Calculated properties

GLLB-SC run on beta-magnesium arsenide finished: calculated bandgap = 2.18 eV [experimental value: Mg3As2 (cubic, Ia-3): band gap = 2.6 eV]
hybrid DFT (HSE06) run on In4As3Sb (R3m) finished: calculated bandgap = 0.00 eV
hybrid DFT (HSE06) run on intermetallic Mg7Ga (Fm-3m, #225) finished: calculated bandgap = 0.00 eV
hybrid DFT (HSE06) run on Cl1 Li2 Rb1 Se1 (I4mm, #107), fixed CsLi2SeCl cell finished: calculated bandgap = 3.71 eV
GW (G0W0 from PBEsol) run on mercury aluminum gallium selenide (HgAlGaSe2) (C2/m, #12) finished: calculated bandgap = 1.87 eV
HSE06+D3(BJ) run on SO3 (sulfur trioxide) (P21/c, #14), under biaxial strain of +1.5% in the (001) plane finished: calculated bandgap = 7.71 eV
HISS run on Ba3SrTa2O9 (P-3m1), -1.2% biaxial strain in the (10-10) plane finished: calculated bandgap = 5.76 eV
sX-LDA run on Ge1 S4 Sn1 (I-4, #82) (remark: doubtful: it relaxed to a cell whose proportions differ from the given one's by over 8%) finished: calculated bandgap = 2.76 eV
DFT (PBEsol) run on intermetallic BaAu3 (R-3m, #166) finished: calculated bandgap = 0.00 eV
GW (G0W0 from r2SCAN) run on Al3 As1 Ga2 P4 (Imm2, #44), 8 GPa finished: calculated bandgap = 2.09 eV
DFT-LDA run on PbSnS2 (R-3m), +0.5% biaxial strain in the (0001) plane finished: calculated bandgap = 0.00 eV [experimental value: unstrained PbSnS2 (Pnma): optical gap = 1.05 eV]
hybrid DFT (HSE06) run on lanthanum gold sulfide (LaAuS2) (C2/m, #12) finished: calculated bandgap = 2.53 eV